compound, space group, case, theory, remark, result
hR6-CaSi2, -, r2SCAN structure, LAK, -, "product ρλ of resistivity and mean free path (constant mean free path, along a) 43.2 ×10⁻¹⁶ Ω m²; product ρλ of resistivity and mean free path (constant mean free path, along c) 89.9 ×10⁻¹⁶ Ω m²; product ρλ of resistivity and mean free path (constant mean free path, from the conductivity's mean over directions) 52.2 ×10⁻¹⁶ Ω m²"
Ag3O, P-31m, r2SCAN structure, r2SCAN+SOC, "it has a gap, or nearly one, in some functional, so may be no metal", "product ρλ of resistivity and mean free path (constant mean free path, along a) 70.3 ×10⁻¹⁶ Ω m²; product ρλ of resistivity and mean free path (constant mean free path, along c) 51.8 ×10⁻¹⁶ Ω m²; product ρλ of resistivity and mean free path (constant mean free path, from the conductivity's mean over directions) 62.8 ×10⁻¹⁶ Ω m²"
RhPb, P6/mmm, -, TASK, not checked against measurements; the lattice has imaginary phonons at 295 K in one or more functionals, "product ρλ of resistivity and mean free path (constant mean free path, along a) 50.5 ×10⁻¹⁶ Ω m²; product ρλ of resistivity and mean free path (constant mean free path, along c) 6.71 ×10⁻¹⁶ Ω m²; product ρλ of resistivity and mean free path (constant mean free path, averaged over directions) 15.9 ×10⁻¹⁶ Ω m²"
Pd3As, I-4, r2SCAN structure, PBEsol, -, "product ρλ of resistivity and mean free path (constant mean free path, along a) 34.1 ×10⁻¹⁶ Ω m²; product ρλ of resistivity and mean free path (constant mean free path, along c) 15.9 ×10⁻¹⁶ Ω m²; product ρλ of resistivity and mean free path (constant mean free path, from the conductivity's mean over directions) 24.7 ×10⁻¹⁶ Ω m²"
Zr5Ni4Al, P4/m, r2SCAN structure, LAK, -, "product ρλ of resistivity and mean free path (constant mean free path, along a) 28.1 ×10⁻¹⁶ Ω m²; product ρλ of resistivity and mean free path (constant mean free path, along c) 13.8 ×10⁻¹⁶ Ω m²; product ρλ of resistivity and mean free path (constant mean free path, from the conductivity's mean over directions) 20.8 ×10⁻¹⁶ Ω m²"
SnAuLi, P6_3/mmc, r2SCAN structure, LAK, -, "product ρλ of resistivity and mean free path (constant mean free path, along a) 15.5 ×10⁻¹⁶ Ω m²; product ρλ of resistivity and mean free path (constant mean free path, along c) 10.7 ×10⁻¹⁶ Ω m²; product ρλ of resistivity and mean free path (constant mean free path, from the conductivity's mean over directions) 13.5 ×10⁻¹⁶ Ω m²"
GaIrLi2, F-43m, r2SCAN structure, r2SCAN+SOC, -, product ρλ of resistivity and mean free path (constant mean free path) 10.5 ×10⁻¹⁶ Ω m²
Ga4Ca, I4/mmm, r2SCAN structure, HSE06, -, "product ρλ of resistivity and mean free path (constant mean free path, along a) 16.4 ×10⁻¹⁶ Ω m²; product ρλ of resistivity and mean free path (constant mean free path, along c) 53.3 ×10⁻¹⁶ Ω m²; product ρλ of resistivity and mean free path (constant mean free path, from the conductivity's mean over directions) 21.3 ×10⁻¹⁶ Ω m²"
Co6LiGe6, P6/mmm, r2SCAN structure, LAK, -, "product ρλ of resistivity and mean free path (constant mean free path, along a) 47.1 ×10⁻¹⁶ Ω m²; product ρλ of resistivity and mean free path (constant mean free path, along c) 6.53 ×10⁻¹⁶ Ω m²; product ρλ of resistivity and mean free path (constant mean free path, from the conductivity's mean over directions) 15.3 ×10⁻¹⁶ Ω m²"
Cu4Nb5Si4, I4/m, r2SCAN structure, LAK, -, "product ρλ of resistivity and mean free path (constant mean free path, along a) 32.0 ×10⁻¹⁶ Ω m²; product ρλ of resistivity and mean free path (constant mean free path, along c) 23.7 ×10⁻¹⁶ Ω m²; product ρλ of resistivity and mean free path (constant mean free path, from the conductivity's mean over directions) 28.6 ×10⁻¹⁶ Ω m²"
Laves phase CsBi2, Fd-3m, r2SCAN structure, PBEsol, "without dispersion, so weakly bound layers or chains may lie too far apart", product ρλ of resistivity and mean free path (constant mean free path) 15.8 ×10⁻¹⁶ Ω m²
HfNi3, R-3m, r2SCAN structure, r²SCAN, -, "product ρλ of resistivity and mean free path (constant mean free path, along a) 58.3 ×10⁻¹⁶ Ω m²; product ρλ of resistivity and mean free path (constant mean free path, along c) 25.2 ×10⁻¹⁶ Ω m²; product ρλ of resistivity and mean free path (constant mean free path, from the conductivity's mean over directions) 40.5 ×10⁻¹⁶ Ω m²"
SnPd2Li, Fm-3m, r2SCAN structure, r²SCAN, the lattice has imaginary phonons at 295 K in one or more functionals, product ρλ of resistivity and mean free path (constant mean free path) 8.28 ×10⁻¹⁶ Ω m²
CsCl-type BeRh, -, r2SCAN structure, r²SCAN, -, product ρλ of resistivity and mean free path (constant mean free path) 5.48 ×10⁻¹⁶ Ω m²
Li2AuGe, F-43m, r2SCAN structure, PBEsol, -, product ρλ of resistivity and mean free path (constant mean free path) 11.0 ×10⁻¹⁶ Ω m²
Hf2Ge, I4/mcm, r2SCAN structure, HSE06, -, "product ρλ of resistivity and mean free path (constant mean free path, along a) 32.5 ×10⁻¹⁶ Ω m²; product ρλ of resistivity and mean free path (constant mean free path, along c) 11.2 ×10⁻¹⁶ Ω m²; product ρλ of resistivity and mean free path (constant mean free path, from the conductivity's mean over directions) 19.9 ×10⁻¹⁶ Ω m²"